DFT results

Al2VO(BO3)2 (#155) by r2SCAN+U -> mean Bader basin volume (Al) 3.6 Å³, mean Bader basin volume (V) 11.0 Å³, mean Bader basin volume (B) 1.6 Å³, mean Bader basin volume (O) 16.7 Å³
Ca8Au2Ga (#8) by r2SCAN -> mean Bader basin volume (Ca) 20.0 Å³, mean Bader basin volume (Au) 62.4 Å³, mean Bader basin volume (Ga) 66.1 Å³
1T-TaS2 by r2SCAN+rVV10 -> mean Bader basin volume (Ta) 12.1 Å³, mean Bader basin volume (S) 23.1 Å³
Al2SnBr8 (#12) by r2SCAN+rVV10 -> mean Bader basin volume (Al) 5.3 Å³, mean Bader basin volume (Sn) 24.3 Å³, mean Bader basin volume (Br) 41.0 Å³